r2SCAN gives LaSc$_{2}$Pt$_{4}$Al [R-3m, #166] an electrons per atom (filled shells, Pt 5d) of 9.0, a band centre from the Fermi level (filled shells, Pt 5d) of -3.64 eV, an electrons per atom (filled shells, Al 3p) of 2.3 and a band centre from the Fermi level (filled shells, Al 3p) of -4.34 eV. r²SCAN shifted to the HSE06 gap predicts that Li$_{2}$Ta$_{4}$O$_{11}$ [R-3c, #167] has a refractive index at 589 nm (across c) of 2.11 and a refractive index at 589 nm (along c) of 2.18. r2SCAN predicts that Ca2NiIrZn [Imm2] has a nearest neighbours (Ni–Ir) of 2.46 Å, a nearest neighbours (Ni–Zn) of 2.52 Å and a nearest neighbours (Ca–Ir) of 2.97 Å. r²SCAN+rVV10 gives hydrochlorothiazide form I (C$_{7}$H$_{8}$ClN$_{3}$O$_{4}$S$_{2}$) an electrons per atom (filled shells, C 2p) of 2.7, a band centre from the valence band top (filled shells, C 2p) of -5.54 eV, an electrons per atom (filled shells, H 1s) of 0.6, a band centre from the valence band top (filled shells, H 1s) of -6.97 eV, an electrons per atom (filled shells, O 2p) of 4.8 and a band centre from the valence band top (filled shells, O 2p) of -3.94 eV.